{"formula": "rock-salt LaSe", "sg": "Fm-3m, no. 225", "case": "(110)-oriented surface, film thickness 4.3 Å", "xc": "r²SCAN+D3(BJ)", "density of states within about 0.2 eV of the Fermi energy [states/eV per atom]": 1.367}
{"formula": "L10 AuCu", "sg": "P4/mmm, no. 123", "case": "(110)-oriented surface, film thickness 10.3 Å", "xc": "r2SCAN", "remark": "doubtful", "density of states within about 0.2 eV of the Fermi energy [states/eV per atom]": 0.346}